DFT results

| formula | symmetry | case | method | remark | result |
|---|---|---|---|---|---|
| Ta | Im-3m | Ag on Ta's site | optB86b-vdW on r2SCAN geometries | not checked against measurements | dissolution energy of Ag, referenced to bulk Ag 0.75 eV |
| a-InGaZnO₄ (6.9 OH/nm²) | - | surface Ga atom (bonded to 3 O, and to F of the adsorbate; 1.3 Å below the adsorbate-free surface's top heavy atom) beside reacted F2 (split into F (on Ga and Zn) and F (on Ga)), θ = 0.86 nm⁻² | HSE06 ΔSCF on r2SCAN+rVV10 geometries | its lab check passed, but had no case like this; one small patch, and a learned potential made the glass; the surface is metastable, as it has a lower form; other products may be lower | Ga 2p3/2 relative binding energy (substrate line set to zero) 0.83 eV |